Computed values

PBE gives fcc Fe (#225) (remark: not the ground state; doubtful) a density of states within about 0.2 eV of the Fermi level of 1.478 states/eV per atom.
PBEsol predicts that TiNbSi2 (#47) has a density of states within about 0.2 eV of the Fermi level of 0.583 states/eV per atom and a mean Fermi velocity of 4.645 10⁵ m/s.
LDA predicts that ScB4As5 (#160) has a density of states within about 0.2 eV of the Fermi level of 0.398 states/eV per atom.
LDA predicts that cubic perovskite LaMnO3 (external pressure of 6 GPa) has a density of states within about 0.2 eV of the Fermi level of 0.264 states/eV per atom, a spin polarisation near the Fermi level of -27.11 % and a largest spin moment on one atom of 2.951 μB. In experiments on LaMnO3 (orthorhombic, Pnma) at ambient pressure, the ordered moment is 3.7 μB (for Mn, 4.2 K).